Computed values

With LDA on r2SCAN+rVV10 geometries, we obtain for aluminum replacing zirconium paired with a vacancy of oxygen at the 180-degree domain wall on (010) in polar orthorhombic (Pca21) ZrO$_{2}$ (sign change of the tetragonal order parameter at a locally Pbca wall, polar sheets in register, charge +1 defect at (x, y, z) = (0, 0, 0) and (-0.25, -0.25, 0.25) of the nonpolar parent cell, 3-fold O site, one such defect every 54 Å² of wall) (remark: not checked against measurements; uncorrected for its images' field, which can attract the wall) a defect-to-DW binding energy (positive means attraction) of 0.035 eV and an abs(E$_{domain}$ 1 − E$_{domain}$ 2) of the defect of 0.001 eV.
With PBEsol on r2SCAN+rVV10 geometries, we obtain for N on the O sublattice at the 180° domain boundary on (110) in polar orthorhombic HfO$_{2}$ (Pca2_1, No. 29) (with the tetragonal pattern reversed and the polar layers in register, charge -1, defect at (0.25, 0.75, 0.25) of the non-polar parent's cell, 3-fold O site, one defect per 73 Å² of wall) (remark: not checked against measurements; uncorrected for its images' field, which can attract the wall) a defect-to-DW binding energy (positive means attraction) of -0.002 eV and an abs(E$_{domain}$ 1 − E$_{domain}$ 2) of the defect of 0.001 eV.
With LDA on r2SCAN+rVV10 geometries, we obtain for Ga in place of Zn at the 180° domain wall on (10-10) in wurtzite ZnO (the zigzag inversion boundary IDB*, charge +1, one defect per 101 Å² of wall) (remark: not checked against measurements; uncorrected for its images' field, which can attract the wall) a defect-to-DW binding energy (positive means attraction) of 0.089 eV and an abs(E$_{domain}$ 1 − E$_{domain}$ 2) of the defect of 0.000 eV.
Calculations on P substituting for N at the 180° domain wall on (10$\bar{1}$0) in wurtzite AlN (zigzag IDB* wall, defect charge q = 0, A$_{wall}$ = 93 Å² per defect) with HSE06 on r2SCAN+rVV10 geometries (remark: not checked against measurements) yield a defect-to-DW binding energy (positive means attraction) of 0.030 eV and an abs(E$_{domain}$ 1 − E$_{domain}$ 2) of the defect of 0.000 eV.
With PBEsol on r2SCAN+rVV10 geometries, we obtain for C substituting for N at the 180° domain wall on (10$\bar{1}$0) in wurtzite AlN (zigzag inversion domain boundary IDB*, -2% biaxial strain in the basal plane, charge state -1, one defect per 92 Å² of wall area) (remark: not checked against measurements; uncorrected for its images' field, which can attract the wall) a defect-to-DW binding energy (positive means attraction) of 0.029 eV and an abs(E$_{domain}$ 1 − E$_{domain}$ 2) of the defect of 0.000 eV.
With PBEsol on r2SCAN+rVV10 geometries, we obtain for polar orthorhombic Pca2₁ ZrO$_{2}$ with a proton bound to O at the 180° domain wall on (010) (+1 charge state, 3-coordinated O site, defect position (0.25, 0.75, 0.25) in the nonpolar parent cell, 1 defect/54 Å² of wall, tetragonal mode changing sign across the wall with polar layers in register, local Pbca structure) (remark: not checked against measurements; uncorrected for its images' field, which can attract the wall) a defect-to-DW binding energy (positive means attraction) of 0.018 eV and an abs(E$_{domain}$ 1 − E$_{domain}$ 2) of the defect of 0.001 eV.
Calculations on La on the Hf sublattice at the 180° domain boundary on (110) in polar orthorhombic Hf$_{0.5}$Zr$_{0.5}$O$_{2}$ (Pca2_1, No. 29) (with the tetragonal pattern reversed and the polar layers in register, cations ordered in planes that alternate along c, charge -1, defect at (0, 0, 0) of the non-polar parent's cell, one defect per 74 Å² of wall) with r2SCAN on r2SCAN+rVV10 geometries (remark: not checked against measurements; the wall slides freely from some places; the wall is held partway through a step, so it depends on the defects' spacing; uncorrected for its images' field, which can attract the wall) yield a defect-to-DW binding energy (positive means attraction) of 0.114 eV.
Calculations on a vacancy of O at the 180° domain wall on (110) in polar orthorhombic (Pca21) Hf0.5Zr0.5O2 (with the tetragonal pattern reversed and the polar layers in register, cations ordered in planes that alternate along c, charge 0, defect at (0.25, 0.75, 0.25) of the non-polar parent's cell, 3-fold O site, one defect per 74 Å² of wall) with r2SCAN+rVV10 (remark: not checked against measurements) yield a defect-to-DW binding energy (positive means attraction) of 0.291 eV and an abs(E$_{domain}$ 1 − E$_{domain}$ 2) of the defect of 0.001 eV.